Within PBEsol, GaCoMnMo in F-43m (remark: doubtful) is found to have a RI at 589 nm of 5.718 and an optical constant k at λ = 589 nm of 3.886.

Within PBEsol, Ru2PtNiBa2Ge4 in P-4m2 (2 + 2 superlattice) is found to have a density of states N(E) averaged over approximately E_F ± 0.4 eV of 0.422 states/eV per atom.